Computed values

crystal & case & method & remark & result \\
\hline
clean (110) surface of tungsten & one impact of a neutral 25 eV Ar atom, target at 0 K, bombarded at normal incidence, line of incidence 0.87 Å from W in the surface plane and 0.84 Å from W 2.1 Å beneath it, depth zero at the highest host atom, negative on the vacuum side & r2SCAN molecular dynamics & one trajectory, not a mean & E$_{kin}$,proj(t = 1.2 fs) 25.02 eV; E$_{kin}$,proj(t = 7.1 fs) 24.98 eV; E$_{kin}$,proj(t = 13 fs) 24.76 eV; E$_{kin}$,proj(t = 19 fs) 23.68 eV; E$_{kin}$,proj(t = 25.3 fs) 16.95 eV; E$_{kin}$,proj(t = 30 fs) 6.94 eV \\
clean (111) surface of platinum & one impact of a neutral 14.3 eV Xe atom, projectile launched 45° from the normal, aimed to miss one top-layer platinum atom by 1.63 Å and another by 1.95 Å, 0 K substrate, depths taken from the highest host atom, negative above it & r2SCAN molecular dynamics & one trajectory, not a mean & E$_{kin}$,proj(t = 89.2 fs) 9.54 eV; E$_{kin}$,proj(t = 96.3 fs) 8.12 eV; E$_{kin}$,proj(t = 128.4 fs) 5.69 eV; E$_{kin}$,proj(t = 171.5 fs) 6.59 eV; E$_{kin}$,proj(t = 213.3 fs) 6.57 eV; E$_{kin}$,proj(t = 255.2 fs) 6.50 eV \\